formula; space group; system; functional; remark; result
Y2Co3AlGe4; P-4m2, tetragonal; -; DFT (PBEsol); -; "density of states within about 0.4 eV of the Fermi level 0.672 states/eV per atom; spin polarisation near the Fermi level -1.63 %; largest spin moment on one atom 0.068 μB"
CuAuO2; P63/mmc, hexagonal; -; hybrid DFT (HSE06); -; "density of states within about 0.4 eV of the Fermi level 0.183 states/eV per atom; spin polarisation near the Fermi level -9.92 %; largest spin moment on one atom 1.000 μB"
Pd7SeTe8; Cm; far pair; vdW-DF-C09; -; density of states within about 0.4 eV of the Fermi level 0.552 states/eV per atom
RuCo2Ni2Si10; I4/mmm, tetragonal; Sn on the Si site (Sn_Si) (next to 2 Co, 2 Ni and 6 Si), doped with 5% tin; rVV10; doubtful: the cells may differ in a second way, such as a distortion that only some of them made, so their differences needn't come from the stated change; density of states within about 0.4 eV of the Fermi level 0.306 states/eV per atom
HfZr2Cu; P4/mmm, tetragonal; vanadium on the Hf site, 1-in-8 replacement; r²SCAN+D3(BJ)-ATM; -; density of states within about 0.4 eV of the Fermi level 0.866 states/eV per atom
Ti2TaZn6; P6/mmm, hexagonal; Mg on the Zn site (Mg_Zn), 1-in-18 replacement; DFT (PBEsol); -; density of states within about 0.4 eV of the Fermi level 0.686 states/eV per atom
MnRh2In; P4/mmm; under -1% of biaxial strain in the (001) plane; DFT (r2SCAN); -; "density of states within about 0.4 eV of the Fermi level 0.528 states/eV per atom; spin polarisation near the Fermi level 54.74 %; largest spin moment on one atom 3.988 μB"
ZrOsAs; P31m, trigonal; Sb on the As site (Sb_As) (next to 6 Os and 3 Zr), 1-in-9 replacement; rSCAN; doubtful: the cells may differ in a second way, such as a distortion that only some of them made, so their differences needn't come from the stated change; density of states within about 0.4 eV of the Fermi level 0.424 states/eV per atom
Ta4Nb3VC8; P2/m, monoclinic; neutral O interstitial (O_i), simulation box of 32 atoms; hybrid DFT (HSE06); -; density of states within about 0.4 eV of the Fermi level 0.270 states/eV per atom
Sc3ZrN4; Cmmm, orthorhombic; C on the N site (C_N) (next to 4 Sc and 2 Zr), 1-in-16 replacement; DFT (PBEsol); -; density of states within about 0.4 eV of the Fermi level 0.135 states/eV per atom
Ti2Ir6B; Fm-3m, cubic; vanadium on the Ti site, 1-in-8 replacement; DFT (PBEsol); -; density of states within about 0.4 eV of the Fermi level 0.477 states/eV per atom
U3Ga5; Cmmm, orthorhombic; Ge on the Ga site (Ge_Ga) (site 2 of 3), doped with 10% germanium; DFT (PBEsol); -; "density of states within about 0.4 eV of the Fermi level 1.466 states/eV per atom; spin polarisation near the Fermi level 7.23 %; net spin moment of the cell 4.525 μB; largest spin moment on one atom 0.643 μB"
AgCu3; P4/mmm; Zn substituting for Ag, 25% Zn; rev-vdW-DF2; -; density of states within about 0.4 eV of the Fermi level 0.288 states/eV per atom
paramelaconite (Cu4O3); -; Cr on the Cu site (Cr_Cu) (2-fold site), 1-in-16 replacement; hybrid DFT (HSE06); -; "density of states within about 0.4 eV of the Fermi level 0.015 states/eV per atom; net spin moment of the cell 13 μB"
IrCo4Cu3Al8; Pmm2, orthorhombic; -; DFT (r2SCAN); -; "density of states within about 0.4 eV of the Fermi level 0.282 states/eV per atom; spin polarisation near the Fermi level 9.07 %; largest spin moment on one atom 1.014 μB"
K2Mo3As3; P-6m2, hexagonal; neutral As on the Mo site (As_Mo) (site 1 of 2), simulation box of 32 atoms; GAM; -; density of states within about 0.4 eV of the Fermi level 0.526 states/eV per atom